{"formula": "amorphous SiO₂ with 4.1 OH/nm²", "case": "reaction O-[C10H23Si]* + HfCl4 → O-HfCl3* + [C10H23Si]Cl at a full inhibitor layer of (dimethylamino)dimethyl(octyl)silane (bound by SiMe2(nOct)(NMe2) + H* → SiC10H23* + C2H7N; 2.8 per nm²), slab cell with a surface area of 1.45 nm²", "xc": "ωB97M-V//r2SCAN+rVV10", "remark": "not checked against measurements; one patch of a glass that a learned potential made; the slab has a lower form", "reaction energy (from the separated reactants to the adsorbed products) [eV]": 0.92, "reaction energy (from the separated reactants to the separated products) [eV]": 0.88}
{"formula": "TiN(111), with a full layer of O in the places of the next N, and H on one O in three", "case": "reaction Mo(PhEt)2 → MoC8H10(H)* + C8H10* (addition of the surface's O-H to its PhEt ligand and its Mo, with what it took from the surface in brackets, in which further bonds part too; Mo(PhEt)2 = bis(ethylbenzene)molybdenum), 1.62 nm² cell, gas at 10 Pa", "xc": "transition-state theory on optB88-vdW//r2SCAN+rVV10", "remark": "r2SCAN+rVV10 missed its lab check on sticking probabilities; other bonds change too", "log10 of the net rate per site in s⁻¹, ignoring competing reactions (150 °C)": -8.6, "log10 of the net rate per site in s⁻¹, ignoring competing reactions (250 °C)": -5.5, "log10 of the net rate per site in s⁻¹, ignoring competing reactions (350 °C)": -4.8, "log10 of the net rate per site in s⁻¹, ignoring competing reactions (450 °C)": -4.2}
{"formula": "non-crystalline Si₃N₄ with 4.3 surface NH₂ and 4.3 surface NH per square nanometer", "case": "reaction [C8H17O3P]H* + HfCp(NMe2)3 → [C8H17O3P]Hf(C5H5)(NMe2)2* + HNMe2 (HfCp(NMe2)3 = (cyclopentadienyl)tris(dimethylamido)hafnium) at a full inhibitor layer of octylphosphonic acid (bound by OctPO3H2 + NH2* → PC8H18O3* + NH3; 4.3 per nm²), less one molecule per cell,, 1.16 nm² supercell, gas pressure 10 Pa", "xc": "transition-state theory on r2SCAN+rVV10", "remark": "not checked against measurements; its edge-sharing tetrahedra may be unusually reactive; one patch of a glass that a learned potential made; the reference layer relaxed to a lower form; the slab has a lower form; with estimated vibrations", "log10 of the rate constant of desorption of the gaseous product in s⁻¹ (250 °C)": 11.3, "log10 of the reaction probability per collision (250 °C)": -19.4}
{"formula": "Pt (111), bare", "case": "reaction MoCl5 → MoCl4* + Cl* at a full inhibitor layer of butanal (bound by butanal → C4H7O* + ½ H2; 5.4 per nm²), 1.67 nm² supercell, gas pressure 10 Pa", "xc": "transition-state theory on rev-vdW-DF2//r2SCAN+rVV10", "remark": "not checked against measurements; a product has no bond to the surface, and might desorb; the adsorbed precursor is ionized, so this holds only at about one per cell; the inhibitors move aside, over an unknown barrier; the product can fall back, so it assumes a further step that takes 1 s; the reference layer relaxed to a lower form; with estimated vibrations", "log10 of the net rate per site in s⁻¹, ignoring competing reactions (250 °C)": -14.5, "log10 of the net rate per site in s⁻¹, ignoring competing reactions (400 °C)": -14.4, "log10 of the net rate per site in s⁻¹, ignoring competing reactions (550 °C)": -14.2}
{"formula": "amorphous Al2O3 with 7.2 OH per nm², carrying the product of O-H* + Mo(PhEt)2 → O-Mo(PhEt)(PhEt·H)*", "case": "H2 adsorbed, 2.22 nm² cell, gas at 10 Pa", "xc": "transition-state theory on rev-vdW-DF2//r2SCAN+rVV10", "remark": "not checked against measurements; one patch of a glass that a learned potential made; the slab has a lower form", "log10 of the equilibrium fractional coverage by the intact molecule, ignoring reactions (250 °C)": -7.5}
{"formula": "W (110), bare", "case": "reaction HfCl4 → HfCl3* + Cl* at a full inhibitor layer of benzoic acid (bound by PhCOOH → C7H5O2* + ½ H2; 2.0 per nm²), slab cell with a surface area of 1.48 nm²", "xc": "r2SCAN+rVV10", "remark": "not checked against measurements; the inhibitors move aside, over an unknown barrier", "reaction energy (from the separated reactants to the adsorbed products) [eV]": -0.84}
{"formula": "Ru (0001), bare", "case": "reaction Hf(MeCp)2Me2 → C14H19Hf* + H* (by C-H scission; Hf(MeCp)2Me2 = dimethylbis(methylcyclopentadienyl)hafnium), slab cell with a surface area of 1.57 nm²", "xc": "RPBE//r2SCAN+rVV10", "remark": "r2SCAN+rVV10 missed its lab check on barriers; a higher saddle may lie on the way; a lower path may exist; the adsorbed molecule has a nearly broken bond", "activation barrier (from the adsorbed state) [eV]": 0.54}
{"formula": "hydroxylated monoclinic HfO2(-111), with 2.3 terminal OH and 2.3 bridging OH per nm²", "case": "butanethiol adsorbed, 1.31 nm² cell, gas at 10 Pa", "xc": "transition-state theory on HSE06-D3(BJ)//r2SCAN+rVV10", "remark": "not checked against measurements", "log10 of the equilibrium fractional coverage by the intact molecule, ignoring reactions (250 °C)": -1.5}
{"formula": "Mo (110), bare", "case": "reaction [C4H9S]* + AlCl3 → Cl* + [C4H9S]AlCl2* at a full inhibitor layer of butanethiol (bound by BuSH → C4H9S* + ½ H2; 5.9 per nm²), less one molecule per cell,, slab cell with a surface area of 1.54 nm²", "xc": "optB88-vdW//r2SCAN+rVV10", "remark": "not checked against measurements; other bonds change too", "reaction energy (from the separated reactants to the adsorbed products) [eV]": -1.82}
{"formula": "amorphous Ta₂O₅ with 4.7 OH/nm²", "case": "reaction Mo(MeCp)(CO)2(NO) → Mo(CO)2(NO)* + MeCp* (Mo(MeCp)(CO)2(NO) = dicarbonyl(methylcyclopentadienyl)(nitrosyl)molybdenum), 1.27 nm² supercell, gas pressure 10 Pa", "xc": "transition-state theory on optB88-vdW//r2SCAN+rVV10", "remark": "r2SCAN+rVV10 missed its lab check on sticking probabilities; one patch of a glass that a learned potential made; the product can fall back, so it assumes a further step that takes 1 s; the saddle may be that of another motion; the slab has a lower form; with estimated vibrations", "log10 of the net rate per site in s⁻¹, ignoring competing reactions (150 °C)": -9.8, "log10 of the net rate per site in s⁻¹, ignoring competing reactions (250 °C)": -9.9, "log10 of the net rate per site in s⁻¹, ignoring competing reactions (350 °C)": -10.7, "log10 of the net rate per site in s⁻¹, ignoring competing reactions (450 °C)": -11.2}
{"formula": "Cu (111), bare", "case": "reaction SiH2(NEt2)2 → C8H21N2Si* + H* (by C-H scission; SiH2(NEt2)2 = bis(diethylamino)silane) at a full inhibitor layer of aniline (bound by aniline → C6H6N* + ½ H2; 5.4 per nm²), less one molecule per cell,, 1.48 nm² supercell, gas pressure 10 Pa", "xc": "transition-state theory on optB88-vdW//r2SCAN+rVV10", "remark": "not checked against measurements; with estimated vibrations", "Arrhenius activation energy of the reaction from the adsorbed state (250 °C) [eV]": 2.22, "log10 of the rate constant of the reaction from the adsorbed state in s⁻¹ (250 °C)": -9.1, "log10 of the reverse rate constant in s⁻¹ (250 °C)": 9.3, "log10 of the reaction probability per collision (250 °C)": -21.5}
{"formula": "wurtzite-structure (B4) CoO(0001) with 5.7 bridging OH per nm², standing in for the native oxide of cobalt", "case": "reaction Ru(tmm)(CO)3 → C7H5O3Ru* + H* (by C-H scission, and then H2O leaves to the gas; Ru(tmm)(CO)3 = tricarbonyl(trimethylenemethane)ruthenium) at a full inhibitor layer of (dimethylamino)trimethylsilane (bound by SiMe3(NMe2) + H* → SiC3H9* + C2H7N; 2.8 per nm²), slab cell with a surface area of 1.40 nm²", "xc": "r2SCAN+rVV10", "remark": "not checked against measurements; an unconfirmed saddle", "transition-state energy (relative to the separated reactants) [eV]": 2.57, "activation barrier (from the adsorbed state) [eV]": 2.95, "shift of the transition-state energy by the inhibitor (inhibited less uninhibited surface, each at its best site) [eV]": 2.34}